First-principles data

Calculations on an interstitial tantalum atom (Ta$_{\mathrm{i}}$) in GaN (gallium mononitride) (charge-state-specific ground-state geometry) with DD-r2SCAN (remark: the same atoms are lower as another defect; not checked against measurements) yield a relaxation volume at charge +2, Fermi level at the top of the valence band of 22.3 Å3, a relaxation volume in charge state +2 with the Fermi level at the conduction band minimum of 34.4 Å3, a strain derivative of the defect formation energy, dE_f/dε, for biaxial tension in the (001) plane, q = +2, E$_F$ at the VBM of -464 meV/%, a rate of change of the formation energy with uniaxial-stress tensile strain along [100], q = +2, Fermi energy at the valence band edge, lowest value over orientations of -165 meV/% and a formation energy change per unit tensile strain under [100] uniaxial stress, highest value over orientations, q = +2, E$_F$ at the valence band maximum of -152 meV/%. With DD-r2SCAN, we obtain for substitutional arsenic adjacent to an interstitial carbon atom (As$_{\mathrm{Si}}$–C$_{\mathrm{i}}$) in Si (elemental silicon) (charge-state-specific ground-state geometry) a relaxation volume in charge state 0 of 8.8 Å3, a lowest (most negative or least positive) strain derivative of the formation energy among defect orientations, (001) biaxial tension, q = 0 of -157 meV/%, a biaxial strain coefficient of the defect formation energy ((001) plane, tensile positive), highest value over all orientations, charge state 0 of 108 meV/%, a dE_f/dε for uniaxial stress ∥ [110] (ε > 0 in tension, q = 0, min. over orientations) of -91 meV/% and a highest slope of formation energy vs. tensile strain among defect orientations, uniaxial stress along [110], charge 0 of 91 meV/%. Calculations on interstitial C in 3C-SiC (F-43m) (in its lowest form at each charge) with HSE06 (remark: not checked against measurements) yield a relaxation volume at charge +1, Fermi level at the top of the valence band of 11.8 Å3, a relaxation volume in charge state +1 with the Fermi level at the conduction band minimum of 11.4 Å3, a (dE_f/dε_∥)_min over orientations, (001) biaxial strain, tension positive, q = +1, E$_F$ = E$_{VBM}$ of -368 meV/%, an upper bound over defect orientations of the formation energy change per unit tensile biaxial strain in the (001) plane, charge +1, Fermi level at VBM of -107 meV/%, a rate of change of the formation energy with uniaxial-stress tensile strain along [110], q = +1, Fermi energy at the valence band edge, lowest value over orientations of -195 meV/% and a formation energy change per unit tensile strain under [110] uniaxial stress, highest value over orientations, q = +1, E$_F$ at the valence band maximum of -57 meV/%. With HSE06, we obtain for Mn on Al's site in wurtzite AlN (P63mc) (in its lowest form at each charge) (remark: not checked against measurements) a relaxation volume at charge -1, Fermi level at the top of the valence band of 6.3 Å3, a relaxation volume in charge state -1 with the Fermi level at the conduction band minimum of -0.7 Å3, a strain derivative of the defect formation energy, dE_f/dε, for biaxial tension in the (001) plane, q = -1, E$_F$ at the VBM of -226 meV/% and a ∂E$_{form}$/∂ε for [100] uniaxial loading with free lateral relaxation, tensile strain positive, charge -1, Fermi energy at the VBM of -80 meV/%. With DD-r2SCAN, we obtain for B on N's site in BN (F-43m) (in its lowest form at each charge) (remark: not checked against measurements) a relaxation volume at charge -2, Fermi level at the top of the valence band of 5.7 Å3, a relaxation volume in charge state -2 with the Fermi level at the conduction band minimum of 4.5 Å3, a strain derivative of the defect formation energy, dE_f/dε, for biaxial tension in the (001) plane, q = -2, E$_F$ at the VBM of -230 meV/% and a ∂E$_{form}$/∂ε for [110] uniaxial loading with free lateral relaxation, tensile strain positive, charge -2, Fermi energy at the VBM of -116 meV/%. With DD-r2SCAN, we obtain for iron on the aluminum site (Fe$_{\mathrm{Al}}$) in alpha-aluminum(III) oxide (charge-state-specific ground-state geometry) (remark: not checked against measurements) a relaxation volume at charge +1, Fermi level at the top of the valence band of 0.4 Å3 and a relaxation volume in charge state +1 with the Fermi level at the conduction band minimum of 8.5 Å3. Calculations on an interstitial fluorine atom adjacent to an interstitial oxygen atom (F$_{\mathrm{i}}$–O$_{\mathrm{i}}$) in zinc blende SiGe (F$\bar{4}$3m, #216) (ordered alloy, lowest-energy configuration for each charge state) with r²SCAN (remark: not checked against measurements) yield a relaxation volume at charge +1, Fermi level at the top of the valence band of 23.3 Å3, a relaxation volume in charge state +1 with the Fermi level at the conduction band minimum of 20.4 Å3, a (dE_f/dε_∥)_min over orientations, (001) biaxial strain, tension positive, q = +1, E$_F$ = E$_{VBM}$ of -166 meV/%, an upper bound over defect orientations of the formation energy change per unit tensile biaxial strain in the (001) plane, charge +1, Fermi level at VBM of -146 meV/%, a rate of change of the formation energy with uniaxial-stress tensile strain along [110], q = +1, Fermi energy at the valence band edge, lowest value over orientations of -120 meV/% and a formation energy change per unit tensile strain under [110] uniaxial stress, highest value over orientations, q = +1, E$_F$ at the valence band maximum of -21 meV/%. With r²SCAN, we obtain for antimony on the gallium site (Sb$_{\mathrm{Ga}}$) in monoclinic gallium sesquioxide (charge-state-specific ground-state geometry) (remark: not checked against measurements) a relaxation volume in charge state 0 of 15.1 Å3, a rate of change of formation energy with (001) in-plane biaxial tensile strain at charge 0 of -254 meV/% and a strain coefficient of the formation energy for uniaxial stress along [100], tension positive, charge state q = 0 of -53 meV/%. With r²SCAN, we obtain for migration of the oxygen interstitial in Ti$_2$N (dititanium nitride) (P4$_2$/mnm, #136) (top of the minimum-energy path for diffusion along [001], 4 Ti in the first coordination shell of O) (remark: rough, from a coarse k-mesh) a trace of the relaxation volume tensor of 3.4 Å3. With DD-r2SCAN, we obtain for fluorine on the oxygen site adjacent to an interstitial hydrogen atom (F$_{\mathrm{O}}$–H$_{\mathrm{i}}$) in cubic scandium sesquioxide (Ia$\bar{3}$, #206) (charge-state-specific ground-state geometry) (remark: the pair may not be bound; not checked against measurements) a relaxation volume at charge +2, Fermi level at the top of the valence band of 4.2 Å3, a relaxation volume in charge state +2 with the Fermi level at the conduction band minimum of 6.8 Å3, a (dE_f/dε_∥)_min over orientations, (001) biaxial strain, tension positive, q = +2, E$_F$ = E$_{VBM}$ of -76 meV/%, an upper bound over defect orientations of the formation energy change per unit tensile biaxial strain in the (001) plane, charge +2, Fermi level at VBM of -27 meV/%, a rate of change of the formation energy with uniaxial-stress tensile strain along [110], q = +2, Fermi energy at the valence band edge, lowest value over orientations of -44 meV/% and a formation energy change per unit tensile strain under [110] uniaxial stress, highest value over orientations, q = +2, E$_F$ at the valence band maximum of -3 meV/%. With r²SCAN, we obtain for a silicon antisite on the titanium site (Si$_{\mathrm{Ti}}$) in Ti$_5$Si$_3$ (pentatitanium trisilicide) (P6$_3$/mcm, #193) (multiplicity 4, site-symmetry group 3.2) a ΔV$_{rel}$, 144-site supercell of -4.1 Å3. With PBEsol, we obtain for substitutional palladium (Pd$_{\mathrm{Ni}}$) in Ni (nickel) (remark: the same calculation in RPBE missed its lab check) a trace of the relaxation volume tensor of 4.8 Å3, a biaxial strain coefficient of the formation energy, (111) plane, tensile strain positive of -97 meV/% and a slope of defect formation energy vs. axial tensile strain, uniaxial stress in the [100] direction of -19 meV/%. With HSE06, we obtain for an interstitial hydrogen atom (H$_{\mathrm{i}}$) in wurtzite beryllium monoxide (P6$_3$mc, #186) (charge-state-specific ground-state geometry) (remark: not checked against measurements) a relaxation volume at charge -1, Fermi level at the top of the valence band of 6.7 Å3, a relaxation volume in charge state -1 with the Fermi level at the conduction band minimum of -1.3 Å3, a strain derivative of the defect formation energy, dE_f/dε, for biaxial tension in the (001) plane, q = -1, E$_F$ at the VBM of -170 meV/% and a ∂E$_{form}$/∂ε for [100] uniaxial loading with free lateral relaxation, tensile strain positive, charge -1, Fermi energy at the VBM of -64 meV/%. Calculations on Li on Zn's site next to Li on Zn's site in InGaZnO4 (P2/m) (with its cations ordered, in its lowest form at each charge) with HSE06 (remark: the pair may not be bound; not checked against measurements) yield a relaxation volume at charge -2, Fermi level at the top of the valence band of -6.0 Å3, a relaxation volume in charge state -2 with the Fermi level at the conduction band minimum of -13.4 Å3, a strain derivative of the defect formation energy, dE_f/dε, for biaxial tension in the (001) plane, q = -2, E$_F$ at the VBM of -112 meV/% and a ∂E$_{form}$/∂ε for [100] uniaxial loading with free lateral relaxation, tensile strain positive, charge -2, Fermi energy at the VBM of -25 meV/%. Calculations on substitutional germanium (Ge$_{\mathrm{Ta}}$) in Ta (elemental tantalum) (Im$\bar{3}$m, #229) with r²SCAN (remark: the same calculation in PBEsol missed its lab check) yield a trace of the relaxation volume tensor of -3.0 Å3, a biaxial strain coefficient of the formation energy, (110) plane, tensile strain positive of 37 meV/% and a slope of defect formation energy vs. axial tensile strain, uniaxial stress in the [100] direction of 10 meV/%. Calculations on substitutional arsenic adjacent to substitutional oxygen (As$_{\mathrm{C}}$–O$_{\mathrm{C}}$) in diamond (carbon) (charge-state-specific ground-state geometry) with DD-r2SCAN yield a relaxation volume at charge +1, Fermi level at the top of the valence band of 12.3 Å3, a relaxation volume in charge state +1 with the Fermi level at the conduction band minimum of 13.2 Å3, a (dE_f/dε_∥)_min over orientations, (001) biaxial strain, tension positive, q = +1, E$_F$ = E$_{VBM}$ of -808 meV/%, an upper bound over defect orientations of the formation energy change per unit tensile biaxial strain in the (001) plane, charge +1, Fermi level at VBM of -316 meV/%, a rate of change of the formation energy with uniaxial-stress tensile strain along [110], q = +1, Fermi energy at the valence band edge, lowest value over orientations of -496 meV/% and a formation energy change per unit tensile strain under [110] uniaxial stress, highest value over orientations, q = +1, E$_F$ at the valence band maximum of -40 meV/%. With RPBE, we obtain for indium on the titanium site (In$_{\mathrm{Ti}}$) in TiN (titanium(III) nitride) (remark: not checked against measurements) a trace of the relaxation volume tensor of 7.5 Å3, a biaxial strain coefficient of the formation energy, (001) plane, tensile strain positive of -190 meV/% and a slope of defect formation energy vs. axial tensile strain, uniaxial stress in the [100] direction of -77 meV/%. Calculations on Ni on Si's site in Si2N2O (Cmc21) (in its lowest form at each charge) with DD-r2SCAN (remark: the spin is unsure; not checked against measurements) yield a relaxation volume in charge state 0 of 7.1 Å3. Calculations on an interstitial phosphorus atom (P$_{\mathrm{i}}$) in ZrSi$_2$ (zirconium disilicide) (Cmcm, #63) with r²SCAN (remark: a host atom left its site as it relaxed) yield a ΔV$_{rel}$, 216-site supercell of 15.7 Å3, a nearest defect atom–Si distance of 2.35 Å and a Bader net charge of the phosphorus atom forming the defect of -1.33 e. Calculations on titanium on the silicon site (Ti$_{\mathrm{Si}}$) in Mo$_3$Si (trimolybdenum silicide) (Pm$\bar{3}$n, #223) with r²SCAN yield a ΔV$_{rel}$, 216-site supercell of 5.5 Å3, a nearest defect atom–Mo distance of 2.77 Å and a Bader net charge of the titanium atom forming the defect of 1.22 e. With r²SCAN, we obtain for substitutional phosphorus (P$_{\mathrm{Ru}}$) in Ru (elemental ruthenium) (remark: the same calculation in PBEsol missed its lab check) a trace of the relaxation volume tensor of -1.4 Å3, a biaxial strain coefficient of the formation energy, (001) plane, tensile strain positive of 46 meV/% and a slope of defect formation energy vs. axial tensile strain, uniaxial stress in the [100] direction of 17 meV/%. With r²SCAN, we obtain for manganese on the zinc site (Mn$_{\mathrm{Zn}}$) in ZnO (zinc monoxide) (charge-state-specific ground-state geometry) (remark: not checked against measurements) a relaxation volume at charge +2, Fermi level at the top of the valence band of 5.6 Å3, a relaxation volume in charge state +2 with the Fermi level at the conduction band minimum of 8.9 Å3, a strain derivative of the defect formation energy, dE_f/dε, for biaxial tension in the (001) plane, q = +2, E$_F$ at the VBM of -105 meV/%, a rate of change of the formation energy with uniaxial-stress tensile strain along [100], q = +2, Fermi energy at the valence band edge, lowest value over orientations of -54 meV/% and a formation energy change per unit tensile strain under [100] uniaxial stress, highest value over orientations, q = +2, E$_F$ at the valence band maximum of -14 meV/%. Calculations on interstitial F in α-Ti (P63/mmc) (in the lowest form on its migration path) with r²SCAN (remark: the same calculation in PBEsol missed its lab check) yield a trace of the relaxation volume tensor of 6.1 Å3. Calculations on an interstitial oxygen atom (O$_{\mathrm{i}}$) in InP (indium monophosphide) (minimum-energy geometry along the jump path) with r²SCAN (remark: this method missed its lab check) yield a relaxation volume in charge state 0 of 13.8 Å3. Calculations on W substituting for Si and paired with an Si self-interstitial in W$_5$Si$_3$ (pentatungsten trisilicide) (I4/mcm, #140) (energetically most favorable configuration among those sampled) with r²SCAN yield a ΔV$_{rel}$, 128-site supercell of 22.1 Å3, a Bader charge of the W antisite atom of 0.06 e and a Q$_{Bader}$(Si_i) of 0.08 e. With r²SCAN, we obtain for off-center substitutional F at the Al site in Ni$_2$Al$_3$ (P$\bar{3}$m1, #164) (Al site, Wyckoff position 2d) a ΔV$_{rel}$, 180-site supercell of 2.7 Å3, a nearest defect atom–Al distance of 1.78 Å, an off-centre displacement of the F defect atom from its site of 1.11 Å and a Bader net charge of the fluorine atom forming the defect of -0.89 e. With r²SCAN, we obtain for O trapped at a vacancy of Rh in RhSi (Pnma) (O next to 3 Si) (remark: rough, from a coarse k-mesh) a trace of the relaxation volume tensor of 0.0 Å3. With HSE06, we obtain for an interstitial hydrogen atom adjacent to an interstitial hydrogen atom (H$_{\mathrm{i}}$–H$_{\mathrm{i}}$) in monoclinic zirconium(IV) oxide (P2$_1$/c, #14) (charge-state-specific ground-state geometry) (remark: not checked against measurements) a relaxation volume in charge state 0 of 3.0 Å3, a rate of change of formation energy with (001) in-plane biaxial tensile strain at charge 0 of -75 meV/% and a strain coefficient of the formation energy for uniaxial stress along [100], tension positive, charge state q = 0 of -3 meV/%. Calculations on a lanthanum interstitial (La$_{\mathrm{i}}$) in Al$_2$La (Fd$\bar{3}$m, #227) (forcing a single Al atom off its regular site) with r²SCAN yield a ΔV$_{rel}$, 192-site supercell of 59.6 Å3 and a nearest defect atom–Al distance of 2.98 Å. With r²SCAN, we obtain for Mo on Ag's site in Ag (Fm-3m) (remark: the same calculation in PBEsol missed its lab check) a trace of the relaxation volume tensor of 1.7 Å3, a biaxial strain coefficient of the formation energy, (111) plane, tensile strain positive of -12 meV/% and a slope of defect formation energy vs. axial tensile strain, uniaxial stress in the [100] direction of -2 meV/%. With r²SCAN, we obtain for a lutetium interstitial (Lu$_{\mathrm{i}}$) in Al$_2$Lu (Fd$\bar{3}$m, #227) (non-split, open-site interstitial, lowest E$_f$ of those found) a ΔV$_{rel}$, 96-site supercell of 32.7 Å3 and a Q$_{Bader}$(Lu_i) of 0.26 e. Calculations on substitutional nitrogen adjacent to an interstitial oxygen atom (N$_{\mathrm{Ge}}$–O$_{\mathrm{i}}$) in Ge (germanium) (charge-state-specific ground-state geometry) with HSE06 yield a relaxation volume in charge state 0 of -5.8 Å3, a lowest (most negative or least positive) strain derivative of the formation energy among defect orientations, (001) biaxial tension, q = 0 of 27 meV/%, a biaxial strain coefficient of the defect formation energy ((001) plane, tensile positive), highest value over all orientations, charge state 0 of 50 meV/%, a dE_f/dε for uniaxial stress ∥ [110] (ε > 0 in tension, q = 0, min. over orientations) of -80 meV/% and a highest slope of formation energy vs. tensile strain among defect orientations, uniaxial stress along [110], charge 0 of 106 meV/%.